(10-10) Rb3W2Cl9 surface (P63/mmc, No. 194), outermost layer a half layer of RbCl, subsurface 2 Cl, from the bulk band edges by r2SCAN+U+rVV10 => E_vac − E_CBM 1.84 eV
(010) Mg2CdSe3 surface (Cc, No. 9), outermost layer MgCdSe2, subsurface Mg2Se2, from the bulk band edges by r2SCAN+rVV10 => E_vac − E_CBM 4.05 eV
(100) cubic strontium hafnium oxide surface, outermost layer SrO, subsurface HfO2, from the bulk band edges by hybrid DFT (HSE06) => E_vac − E_CBM 0.03 eV
Sr3PdIrO6 (C2/c), (110) surface, ending in Pd over O, from the bulk band edges by hybrid DFT (HSE06) => E_vac − E_CBM 2.84 eV
α-Al2O3 (R-3c), (0001) surface, ending in Al over 3 O, from the bulk band edges by DFT (r2SCAN) => E_vac − E_CBM -0.45 eV; vs observed: Al2O3 (amorphous): electron affinity 3 eV
(311) half-Heusler DyPtSb surface, outermost layer a half layer of Pt, subsurface Sb, from the bulk band edges by DFT (r2SCAN) (remark: 4f levels left out) => E_vac − E_CBM 3.89 eV
(01-18) HgCdTe2 surface (R3m, No. 160), outermost layer HgTe (out of HgCdTe2), subsurface HgCdTe2, from the bulk band edges by r2SCAN+rVV10 => E_vac − E_CBM 5.15 eV
(11-20) HgIn4P4S surface (R3m, No. 160), outermost layer HgIn4P4S, subsurface HgIn4P4S, from the bulk band edges by hybrid DFT (HSE06) => E_vac − E_CBM 4.51 eV
(100) La3AlCrS7 surface (P21, No. 4), outermost layer La, subsurface LaS2, from the bulk band edges by hybrid DFT (HSE06) => E_vac − E_CBM 1.74 eV
(11-1) CuGaSeS surface (Cc, No. 9), outermost layer S, subsurface Ga, from the bulk band edges by hybrid DFT (HSE06) => E_vac − E_CBM 4.15 eV
(101) FeVMoO7 surface (P-1, No. 2), outermost layer O (out of FeO2), subsurface Mo, 2 O, O, FeO (out of FeO2) and 2 O, from the bulk band edges by r2SCAN+U => E_vac − E_CBM 6.08 eV
(10-2) NbS2F2 surface (P-1, No. 2), outermost layer a half layer of S, subsurface a half layer of S and F, from the bulk band edges by r2SCAN+rVV10 => E_vac − E_CBM 3.97 eV
(001) MnFe3O5 surface (Cmcm, No. 63), outermost layer O, subsurface Fe, from the bulk band edges by r2SCAN+U => E_vac − E_CBM 4.13 eV
FeO (iron monoxide) (C2/c, No. 15), (10-1) face, outermost layer FeO, subsurface FeO, from the bulk band edges by r2SCAN+U => E_vac − E_CBM 2.38 eV
(010) marcasite-type ruthenium ditelluride surface, outermost layer Te, subsurface Ru, from the bulk band edges by DFT (r2SCAN) => E_vac − E_CBM 4.16 eV
SiTe2 (silicon ditelluride) (I-42d, No. 122), (001) face, outermost layer a half layer of Te, subsurface Si, from the bulk band edges by r2SCAN+rVV10 => E_vac − E_CBM 4.65 eV
Tl3PO4 (trithallium phosphate) (P63, No. 173), (10-10) face, outermost layer Tl, subsurface O, from the bulk band edges by hybrid DFT (HSE06) => E_vac − E_CBM 2.06 eV
Y5Co2O12 (P1), (010) surface, ending in 2 Y over 4 O, from the bulk band edges by r2SCAN+U => E_vac − E_CBM 3.36 eV
changchengite (BiIrS), (110) face, outermost layer S, subsurface Ir, from the bulk band edges by hybrid DFT (HSE06) => E_vac − E_CBM 3.81 eV
(110) KSb4F13 surface (I-4, No. 82), outermost layer a half layer of K, subsurface F, from the bulk band edges by DFT (r2SCAN) => E_vac − E_CBM 2.31 eV
(100) dimanganese silicate olivine surface, outermost layer Mn, subsurface 2 O, from the bulk band edges by r2SCAN+U => E_vac − E_CBM 1.96 eV
(001) CuGa3As2Se2 surface (P-4m2, No. 115), outermost layer a half layer of Cu, subsurface Se, from the bulk band edges by hybrid DFT (HSE06) => E_vac − E_CBM 4.27 eV
(100) FeIn(AsO4)2 surface (I-4m2, No. 119), outermost layer 2 O, subsurface FeInAs2O4, from the bulk band edges by hybrid DFT (HSE06) => E_vac − E_CBM 5.44 eV
smithsonite (zinc(II) carbonate) (R-3c, No. 167), (10-14) face, outermost layer O, subsurface ZnCO, from the bulk band edges by hybrid DFT (HSE06) => E_vac − E_CBM 2.47 eV
RbF·H2O (Pnma), (101) surface, ending in RbO2 over 2 H, from the bulk band edges by hybrid DFT (HSE06) => E_vac − E_CBM 0.37 eV
(001) Ba2SrSnSe4 surface (P2/m, No. 10), outermost layer a half layer of BaSn, subsurface 2 Se, from the bulk band edges by hybrid DFT (HSE06) => E_vac − E_CBM 1.04 eV
SrAgVO4 (P21/m), (001) surface, ending in O over Ag and V, from the bulk band edges by DFT (r2SCAN) => E_vac − E_CBM 3.84 eV
(110) ScFe2Si2 surface (Pbcm, No. 57), outermost layer Si, subsurface Fe, from the bulk band edges by hybrid DFT (HSE06) => E_vac − E_CBM 3.51 eV
(100) Ba2V2Te2O11 surface (P21/m, No. 11), outermost layer 2 O, subsurface 2 Ba, from the bulk band edges by hybrid DFT (HSE06) => E_vac − E_CBM 1.88 eV
Ba3IrO6 (C2/m), (11-1) surface, ending in O over BaIrO2, from the bulk band edges by DFT (r2SCAN) => E_vac − E_CBM 2.99 eV
(110) NaErCl4 surface (P2/c, No. 13), outermost layer Cl, subsurface Cl, from the bulk band edges by r2SCAN+rVV10 (remark: 4f levels left out) => E_vac − E_CBM 3.23 eV
(10-1) CsMoO2(NO3)3 surface (C2, No. 5), outermost layer 2 O, subsurface O (out of ON), ON, N (out of ON) and O, from the bulk band edges by DFT (r2SCAN) => E_vac − E_CBM 5.30 eV